First-principles data

* Te2 Ti1 (P-31c, #163): r²SCAN+rVV10 net magnetic moment μ 0.00 μB/atom
* In1 Li1 S1 Se1 (P-3m1, #164): r²SCAN+rVV10 net magnetic moment μ 0.00 μB/atom
* H3 La3 N4 (P2, #3): r2SCAN net magnetic moment μ 0.00 μB/atom
* Ag3PbZn2O6 (C2/m): r²SCANh net magnetic moment μ 0.08 μB/atom